First-principles data

1. a-GaZnO (Ga:Zn = 1:5), Zn atom (bonded to 4 O; 3.48 Å from the defect) at interstitial H (charge +1; as a hydroxyl; nearest metals Ga at 2.4 Å, Zn at 2.4 Å, Zn at 2.5 Å, Ga at 2.6 Å and Zn at 2.7 Å): r2SCAN (remark: such values missed their lab check; a learned potential made the glass; the sign means little, as η is near 1) ⁶⁷Zn C_Q 18.5 MHz, electric-field-gradient (EFG) asymmetry η 0.93
2. a-GaZnO (Ga:Zn = 2:1), Zn atom (bonded to 4 O; 3.92 Å from the defect) at interstitial H (charge -1; as a hydroxyl; nearest metals Ga at 2.4 Å, Ga at 2.4 Å, Ga at 2.7 Å, Zn at 2.8 Å and Ga at 3.1 Å): r2SCAN (remark: such values missed their lab check; a learned potential made the glass; metals trap two of the electrons; includes a lasting rearrangement of the glass) ⁶⁷Zn C_Q -11.6 MHz, electric-field-gradient (EFG) asymmetry η 0.64
3. amorphous Ga-Zn oxide (Ga:Zn = 1:2), Zn atom (bonded to 4 O; 2.65 Å from the defect) at an O vacancy holding two H (charge +2; as one H on metal and a hydroxyl; the missing O was bonded to 4 Zn; nearest metals Zn at 1.8 Å, Zn at 1.9 Å, Zn at 2.1 Å, Zn at 2.4 Å and Zn at 3.4 Å): HSE06 on r²SCAN geometries (remark: such values missed their lab check; a learned potential made the glass) ⁶⁷Zn C_Q -23.9 MHz
4. a-InZnO (In:Zn = 1:2), Zn atom (neighbours O at 1.94, 1.96 and 2.03 Å; H at 1.66 Å; nearest metal Zn at 2.95 Å; 1.66 Å from the defect) at an O vacancy holding one H (charge +1; as H on metal; the missing O was bonded to 4 Zn; nearest metals Zn at 1.8 Å, Zn at 1.8 Å, Zn at 2.0 Å, Zn at 2.4 Å and Zn at 3.1 Å): r2SCAN (remark: such values missed their lab check; a learned potential made the glass) ⁶⁷Zn C_Q -13.1 MHz, electric-field-gradient (EFG) asymmetry η 0.81
5. amorphous InGaZnO_x (In/Ga/Zn molar ratio 5/1/6), Zn atom (bonded to 4 O; 3.20 Å from the defect) at an O vacancy holding two H (charge +2; as one H on metal and a hydroxyl; the missing O was bonded to 4 Zn; nearest metals Zn at 1.9 Å, Zn at 1.9 Å, Zn at 2.0 Å, Zn at 2.0 Å and Ga at 3.6 Å): HSE06 on r²SCAN geometries (remark: such values missed their lab check; a learned potential made the glass; the sign means little, as η is near 1) ⁶⁷Zn C_Q 11.6 MHz
6. amorphous Ga-Zn oxide (Ga:Zn = 1:1), Zn atom (bonded to 4 O; to 3 O without the defect; 2.59 Å from the defect) at interstitial H (charge +1; as a hydroxyl; nearest metals Ga at 2.4 Å, Ga at 2.4 Å, Zn at 2.5 Å, Zn at 2.6 Å and Zn at 2.9 Å): LAK on r²SCAN geometries (remark: such values missed their lab check; a learned potential made the glass) ⁶⁷Zn C_Q 24.1 MHz
7. amorphous InGaZnO_x (In/Ga/Zn molar ratio 2/1/3), Zn atom (neighbours O at 1.99, 2.01 and 2.07 Å; H at 1.66 Å; nearest metal Zn at 2.88 Å; 1.66 Å from the defect) at interstitial H (charge -1; as H on metal; nearest metals Zn at 1.7 Å, Zn at 1.7 Å, Zn at 2.6 Å, Zn at 2.7 Å and Zn at 3.0 Å): r2SCAN (remark: such values missed their lab check; a learned potential made the glass; usually not the lowest form at this charge; includes a lasting rearrangement of the glass) ⁶⁷Zn C_Q 20.1 MHz, electric-field-gradient (EFG) asymmetry η 0.26
8. amorphous In-Zn oxide (In:Zn = 2:1), Zn atom (bonded to 4 O; 3.75 Å from the defect) at an O vacancy holding two H (charge 0; as two H on metals; the missing O was bonded to 4 In; nearest metals In at 2.1 Å, In at 2.3 Å, In at 2.4 Å, In at 2.8 Å and Zn at 3.7 Å): HSE06 on r²SCAN geometries (remark: such values missed their lab check; a learned potential made the glass) ⁶⁷Zn C_Q 19.5 MHz
9. a-InZnO (In:Zn = 1:5), Zn atom (bonded to 5 O; 2.51 Å from the defect) at interstitial H (charge +1; as a hydroxyl; nearest metals Zn at 2.2 Å, Zn at 2.3 Å, Zn at 2.5 Å, Zn at 2.8 Å and Zn at 2.9 Å): r2SCAN (remark: such values missed their lab check; a learned potential made the glass) ⁶⁷Zn C_Q -18.5 MHz, electric-field-gradient (EFG) asymmetry η 0.13
10. a-InZnO (In:Zn = 1:3), Zn atom (bonded to 5 O; 3.57 Å from the defect) at an O vacancy (charge +2; the missing O was bonded to 1 In and 3 Zn; nearest metals Zn at 2.4 Å, In at 2.4 Å, Zn at 2.5 Å, Zn at 2.7 Å and Zn at 2.9 Å): HSE06 on r²SCAN geometries (remark: such values missed their lab check; a learned potential made the glass; the sign means little, as η is near 1) ⁶⁷Zn C_Q -18.9 MHz
11. a-GaZnO (Ga:Zn = 5:1), Zn atom (bonded to 5 O at 1.96 to 2.48 Å), no defects, quench #6: HSE06 on r²SCAN geometries (remark: such values missed their lab check; a learned potential made the glass) ⁶⁷Zn C_Q 19.1 MHz
12. amorphous InGaZnO_x (In/Ga/Zn molar ratio 1/3/6), Zn atom (bonded to 4 O; 3.79 Å from the defect) at an O vacancy holding two H (charge +2; as one H on metal and a hydroxyl; the missing O was bonded to 1 Ga and 3 Zn; nearest metals Ga at 1.6 Å, Zn at 2.1 Å, Zn at 2.1 Å, Zn at 2.6 Å and In at 3.4 Å): LAK on r²SCAN geometries (remark: such values missed their lab check; a learned potential made the glass) ⁶⁷Zn C_Q 14.2 MHz
13. amorphous InGaZnO4 (cooled at 3 K/ps), Zn atom (bonded to 4 O; 2.54 Å from the defect) at an O vacancy (charge +2; the missing O was bonded to 2 In and 2 Zn; nearest metals Zn at 2.1 Å, In at 2.2 Å, In at 2.3 Å, Zn at 2.5 Å and Ga at 2.7 Å): HSE06 on r²SCAN geometries (remark: such values missed their lab check; a learned potential made the glass; includes a lasting rearrangement of the glass) ⁶⁷Zn C_Q 25.0 MHz
14. amorphous InGaZnO_x (In/Ga/Zn molar ratio 3/2/1), Zn atom (bonded to 5 O; 3.73 Å from the defect) at interstitial H (charge -1; as H on metal; nearest metals Ga at 1.6 Å, Zn at 1.8 Å, Ga at 2.9 Å, Ga at 3.2 Å and In at 3.4 Å): LAK on r²SCAN geometries (remark: such values missed their lab check; a learned potential made the glass; usually not the lowest form at this charge) ⁶⁷Zn C_Q 22.7 MHz
15. amorphous InGaZnO_x (In/Ga/Zn molar ratio 2/1/2), Zn atom (bonded to 4 O at 1.87 to 2.00 Å), no defects, quench #7: HSE06 on r²SCAN geometries (remark: such values missed their lab check; a learned potential made the glass; the sign means little, as η is near 1) ⁶⁷Zn C_Q -19.7 MHz
16. a-InZnO (In:Zn = 1:1), Zn atom (bonded to 4 O at 1.90 to 2.06 Å) (the 3rd highest in coupling of 3 such), no defects, quench #6: r2SCAN (remark: such values missed their lab check; a learned potential made the glass) ⁶⁷Zn C_Q 23.8 MHz, electric-field-gradient (EFG) asymmetry η 0.73
17. amorphous In-Ga-Zn oxide (In:Ga:Zn = 2:1:1), Zn atom (bonded to 4 O; 2.91 Å from the defect) at interstitial H (charge +1; as a hydroxyl; nearest metals Zn at 2.5 Å, In at 2.6 Å, Zn at 2.7 Å, Ga at 2.9 Å and Zn at 2.9 Å): LAK on r²SCAN geometries (remark: such values missed their lab check; a learned potential made the glass; includes a lasting rearrangement of the glass) ⁶⁷Zn C_Q -20.6 MHz
18. a-InZnO (In:Zn = 5:1), Zn atom (bonded to 4 O at 1.93 to 2.05 Å), no defects, quench #7: HSE06 on r²SCAN geometries (remark: such values missed their lab check; a learned potential made the glass; the sign means little, as η is near 1) ⁶⁷Zn C_Q -23.8 MHz
19. amorphous InGaZnO_x (In/Ga/Zn molar ratio 1/1/2), Zn atom (bonded to 4 O; 3.89 Å from the defect) at an O vacancy (charge 0; the missing O was bonded to 2 Ga and 1 Zn; nearest metals Ga at 1.5 Å, Ga at 1.7 Å, Zn at 2.0 Å, Zn at 3.5 Å and Ga at 3.6 Å): r2SCAN (remark: such values missed their lab check; a learned potential made the glass) ⁶⁷Zn C_Q -14.0 MHz, electric-field-gradient (EFG) asymmetry η 0.08